Computed values

Crystal	Space group	Case	Functional	Remark	Result
β-gallia	-	gallium-vacancy-assisted migration of gallium-site zinc, 4- charge state	HSE06	The guest and the vacancy have formal charges of one sign, so they may repel, and be kept together only by the definition; this method missed its lab check	migration energy along the [0 0 1] direction 2.14 eV
double perovskite barium dysprosium niobate	-	vacancy on the oxygen sublattice, in the growth limit that most favours this defect	r2SCAN with HSE06 band edges	further charges may be stable; The perfect crystal gains by a distortion that a defect or a carrier set off in another calculation, so it is probably unstable at 0 K, and these numbers are for the undistorted form	formation energy with the Fermi level at midgap -1.67 eV
PbAtF	P4/nmm	-	r2SCAN+rVV10	-	formation energy -1.58 eV per atom
Ca3PI3(310) surface	No. 214	outermost layer a half-occupied layer of I, subsurface Ca, from the bulk band edges	HSE06	-	electron affinity 2.54 eV
polar orthorhombic hafnium dioxide	No. 29	silicon-for-oxygen substitution, 4a site at (0.13, 0.43, 0.36)	r2SCAN with HSE06 band edges	further charges may be stable	transition level ε(4+/2+) measured from the VBM 3.34 eV; transition level ε(4+/2+) measured down from the CBM 2.74 eV; transition level ε(2+/+) measured from the VBM 3.89 eV; transition level ε(2+/+) measured down from the CBM 2.19 eV; transition level ε(+/0) measured from the VBM 3.91 eV; donor ionization energy (+/0) 2.17 eV
Sr2Zr3O8	No. 12	strontium-on-zirconium antisite defect, 4h site at (0, 0.26, 0.5)	r2SCAN with HSE06 band edges	-	spectral width of the emission at T = 300 K (e⁻ capture, initial q = -1) 0.69 eV
brannerite-type zinc metavanadate	-	native oxygen interstitial, in the growth limit that most favours this defect	r2SCAN with HSE06 band edges	further charges may be stable	formation energy with the Fermi level at midgap 2.47 eV
CuMg2GaS4	No. 121	zinc-for-copper substitution	r2SCAN with HSE06 band edges	further charges may be stable	number of unpaired electrons (q = +1) 0.00; number of unpaired electrons (q = 0) 1
ReI3	P21/m	self-trapped hole	r2SCAN+rVV10	no self-trapped carrier was found	self-trapping energy 0.00 eV
ScHfN2	No. 166	nitrogen diffusion via vacancies, path: the easiest	r2SCAN on a learned potential's paths	-	migration energy 4.28 eV
Sr2AgGe3	Fmmm	neutral Sr vacancy, site 8f at 0.25 0.25 0.25, Sr-rich	r2SCAN	-	defect formation energy 3.13 eV
Ca2Pd3Al(0001) surface	No. 166	outermost layer a half-occupied layer of Al, subsurface Ca	r2SCAN	-	surface relaxation Δz of the outer Al atoms (relative to the slab center, outward positive) -0.29 angstrom